Calculated properties

With r²SCAN+rVV10, we obtain for a (110)-oriented surface of SrGaAlTe₄ (space group P4/nbm) (top layer a half-occupied layer of Sr, then Te) an isotropic part of the surface stress tensor (positive for tension) of -0.2 N/m.

With r2SCAN, we obtain for the (110) surface of Fe2VSi (space group Fm-3m) (ending in Fe2VSi over Fe2VSi) an isotropic part of the surface stress tensor (positive for tension) of 1.9 N/m.

Calculations on the (010) surface of Ti2MoC2 (space group C2/m) (ending in Ti2MoC2 over Ti2MoC2) with r2SCAN yield an isotropic part of the surface stress tensor (positive for tension) of 2.0 N/m.

Calculations on the (001) surface of Ti2V3C4 (space group C2/m) (ending in Ti over C) with r2SCAN yield an isotropic part of the surface stress tensor (positive for tension) of 1.9 N/m.

Calculations on the (001) surface of orthorhombic CsPbBr3 (space group Pnma) (ending in half a plane of Br over Pb) with r²SCAN+rVV10 yield an isotropic part of the surface stress tensor (positive for tension) of 0.3 N/m.

Calculations on a (110)-oriented surface of ScZrAl₂ (space group P4/mmm) (top layer ScZrAl₂, then ScZrAl₂) with r2SCAN yield an isotropic part of the surface stress tensor (positive for tension) of 2.4 N/m.

With r2SCAN, we obtain for a (103)-oriented surface of V₃Mn₂Ru (space group P4/mmm) (top layer V₃Mn₂Ru, then V₃Mn₂Ru) an isotropic part of the surface stress tensor (positive for tension) of 0.4 N/m.

With r2SCAN, we obtain for the (110) surface of Hf4CN3 (space group Pm-3m) (ending in half a plane of Hf2N2 over Hf2CN) an isotropic part of the surface stress tensor (positive for tension) of 2.5 N/m.

Calculations on a (100)-oriented surface of BaCaAg (space group P2₁/c) (top layer Ba, then Ag) with r2SCAN yield an isotropic part of the surface stress tensor (positive for tension) of 0.5 N/m.

With r²SCAN+rVV10, we obtain for the (010) surface of Cs2Te2 (space group Pbam) (ending in Cs over Te) an isotropic part of the surface stress tensor (positive for tension) of 0.1 N/m.

With r2SCAN, we obtain for the (110) surface of ZrAs (space group Fm-3m) (ending in half a plane of ZrAs over ZrAs) an isotropic part of the surface stress tensor (positive for tension) of 1.6 N/m.

Calculations on a (110)-oriented surface of MnCoAl₂ (space group P4/mmm) (top layer a half-occupied layer of Al, then MnCo) with r2SCAN yield an isotropic part of the surface stress tensor (positive for tension) of 3.6 N/m.

With r2SCAN, we obtain for a (010)-oriented surface of LiWSbO₆ (space group Pbcn) (top layer 2 O, then Li) an isotropic part of the surface stress tensor (positive for tension) of 0.9 N/m.

Calculations on the (110) surface of Pr5Ni6In11 (space group Cmmm) (ending in half a plane of In over Pr and Ni) with r2SCAN yield an isotropic part of the surface stress tensor (positive for tension) of 1.4 N/m.

With r2SCAN, we obtain for the (001) surface of YRuO3 (space group Pnma) (ending in 2 O over O) an isotropic part of the surface stress tensor (positive for tension) of 2.0 N/m.

With r2SCAN, we obtain for a (110)-oriented surface of zinc monoselenide (space group Fm3̄m) (top layer a half-occupied layer of ZnSe, then ZnSe) an isotropic part of the surface stress tensor (positive for tension) of 0.5 N/m.

Calculations on the (100) surface of BaIrIn4 (space group Pmma) (ending in half a plane of In over In and BaIrIn) with r2SCAN yield an isotropic part of the surface stress tensor (positive for tension) of -0.2 N/m.

Calculations on a (100)-oriented surface of La₅Sn₃O (space group I4/mcm) (top layer La₂Sn, then LaSnO) with r2SCAN yield an isotropic part of the surface stress tensor (positive for tension) of 0.8 N/m.

Calculations on a (102)-oriented surface of ScMnAsO (space group P4/nmm) (top layer MnO, then As) with r2SCAN yield an isotropic part of the surface stress tensor (positive for tension) of 1.6 N/m.

Calculations on the (001) surface of Zr2ZnN (space group Cmcm) (ending in Zr2ZnN over Zr2ZnN) with r2SCAN yield an isotropic part of the surface stress tensor (positive for tension) of 2.1 N/m.

With r2SCAN, we obtain for a (100)-oriented surface of ditantalum carbide (space group Pnma) (top layer Ta, then C) an isotropic part of the surface stress tensor (positive for tension) of 2.0 N/m.

Calculations on the (010) surface of ErNiB4 (space group Pbam) (ending in 2 B over Er) with r2SCAN yield an isotropic part of the surface stress tensor (positive for tension) of 2.3 N/m.

With r2SCAN, we obtain for a (100)-oriented surface of Sr₃MgRh₃ (space group Cmcm) (top layer Sr₃MgRh₃, then Sr₃MgRh₃) an isotropic part of the surface stress tensor (positive for tension) of 1.0 N/m.

Calculations on a (211)-oriented surface of Ti₄CrSi₃ (space group I4/mcm) (top layer Ti, then 2 Ti) with r2SCAN yield an isotropic part of the surface stress tensor (positive for tension) of 1.5 N/m.

With r2SCAN, we obtain for a (001)-oriented surface of CoPt (space group Pmma) (top layer Pt, then Co) an isotropic part of the surface stress tensor (positive for tension) of 2.4 N/m.

Calculations on a (101̄0)-oriented surface of RuIr₂ (space group P3̄m1) (top layer a half-occupied layer of Ru, then Ir) with r2SCAN yield an isotropic part of the surface stress tensor (positive for tension) of 3.1 N/m.

With r2SCAN, we obtain for a (101̄0)-oriented surface of NiNb₃Se₆ (space group P6₃22) (top layer a half-occupied layer of Nb₂Se₄, then NiNb₂Se₄) an isotropic part of the surface stress tensor (positive for tension) of 0.6 N/m.

Calculations on the (111) surface of TbSb (space group Fm-3m) (ending in half a plane of Tb over Sb) with r²SCAN+rVV10 yield an isotropic part of the surface stress tensor (positive for tension) of -0.5 N/m.

Calculations on a (001)-oriented surface of lanthanum ditelluride (space group P4/nmm) (top layer Te, then La) with r²SCAN+rVV10 yield an isotropic part of the surface stress tensor (positive for tension) of 1.7 N/m.

Calculations on a (0001)-oriented surface of LaGaN (space group R3̄m) (top layer N, then La) with r2SCAN yield an isotropic part of the surface stress tensor (positive for tension) of 3.5 N/m.

With r2SCAN, we obtain for a (010)-oriented surface of TaNbO₅ (space group Cc) (top layer 2 O, then O) an isotropic part of the surface stress tensor (positive for tension) of 2.4 N/m.

Calculations on the (001) surface of MgHf2In3 (space group Cmmm) (ending in half a plane of MgIn2 over Hf2In) with r2SCAN yield an isotropic part of the surface stress tensor (positive for tension) of 1.9 N/m.